DFT results

BaCaBeN<sub>2</sub> (Cmcm) was studied in AM05 (remark: doubtful: the cell and its end members may not have kept one structure), where its mixing enthalpy with respect to I4/mmm Ba<sub>2</sub>BeN<sub>2</sub> and I4/mmm Ca<sub>2</sub>BeN<sub>2</sub> equals 75.78 meV atom⁻¹.